* W3MoS3Se5 (P3m1), neutral S-on-Se antisite (site 2 of 5), 36-atom cell, from the pure elements: SevenNet-0+D3(BJ) (machine-learned potential) ΔEf -0.52 eV